compound	symmetry	system	method	remark	result
SnSi4Ge5	I-4m2	+3% biaxial strain in the (001) plane	PBE	-	energy relative to the unstrained cell 15.19 meV/atom; mean in-plane stress, positive in tension 3.391 GPa
S2 Te2 V1 W1	-	2D slab, biaxial strain ε_∥ = +1.5%	PET-OMat-S (machine-learned potential)	-	energy relative to the unstrained cell 5.594 meV/atom; mean in-plane stress, positive in tension 1.744 N/m
LuPtSn	P$\bar{6}$2m, No. 189	under biaxial strain of +3% in the (0001) plane	PBE	doubtful	energy relative to the unstrained cell 11.49 meV/atom
Tl4AsF	R-3m	+2% uniaxial strain along [11-20]	SevenNet-0 (machine-learned potential)	-	energy relative to the unstrained cell -0.792 meV/atom; uniaxial stress, positive in tension -0.236 GPa
ordered Sn$_{0.75}$Si$_{0.25}$O$_{2}$	R$\bar{3}$, No. 148	uniaxial strain ε = +1% along [11$\bar{2}$0]	rigid-ion Morse (force field)	-	energy relative to the unstrained cell 0.901 meV/atom; uniaxial stress, positive in tension 2.803 GPa
Sb$_{2}$S$_{3}$	-	sheet, uniaxially strained by +0.8% along a shortest lattice vector	PBE	-	energy relative to the unstrained cell 0.278 meV/atom; uniaxial stress, positive in tension 0.570 N/m
Cr$_{3}$B$_{4}$	Immm, No. 71	under biaxial strain of +1% in the (001) plane	PET-MAD-S 1.6 (machine-learned potential)	-	energy relative to the unstrained cell 2.809 meV/atom; mean in-plane stress, positive in tension 5.720 GPa
AgAl$_{5}$Se$_{8}$	F$\bar{4}$3m, No. 216	under biaxial strain of -3% in the (001) plane	PBE	-	energy relative to the unstrained cell 2.902 meV/atom; mean in-plane stress, positive in tension 1.014 GPa
BiSbTe3	-	sheet, +1% biaxial strain in its plane	vdW-DF-cx	-	energy relative to the unstrained cell 1.706 meV/atom; mean in-plane stress, positive in tension 0.734 N/m
GeSb2Te4	R-3m	+2% uniaxial strain along [1-100], other dimensions held	LDA	-	energy relative to the unstrained cell 2.564 meV/atom; uniaxial stress, positive in tension 1.355 GPa
rhombohedral BaTiO$_{3}$	-	uniaxially strained by +1.6% along [0001], zero transverse strain	PBE	-	energy relative to the unstrained cell 1.819 meV/atom; uniaxial stress, positive in tension 2.857 GPa
ordered BiSbSe$_{0.5}$Te$_{2.5}$	R3m, No. 160	(0001)-plane biaxial strain: -2.25%, cell clamped out of plane	PBE+D3(BJ)	-	energy relative to the unstrained cell 10.76 meV/atom; mean in-plane stress, positive in tension -2.531 GPa
Ti2CuAl3	Cm	+1.5% biaxial strain in the (010) plane, other dimensions held	MACE-MPA-0 (machine-learned potential)	-	energy relative to the unstrained cell 5.442 meV/atom; mean in-plane stress, positive in tension 3.658 GPa
Sb$_{2}$Te$_{3}$	-	sheet, in-plane strain: -0.5%, biaxial	PBE	-	energy relative to the unstrained cell 0.530 meV/atom; mean in-plane stress, positive in tension -0.385 N/m
zinc-blende GaP	-	(001)-plane biaxial strain: -3%, cell clamped out of plane	PBEsol+D3(BJ)	-	energy relative to the unstrained cell 25.71 meV/atom; mean in-plane stress, positive in tension -7.177 GPa
B1 LiH	-	under biaxial strain of -2% in the (001) plane	PET-OMAD-S (machine-learned potential)	-	energy relative to the unstrained cell 1.833 meV/atom; mean in-plane stress, positive in tension -1.994 GPa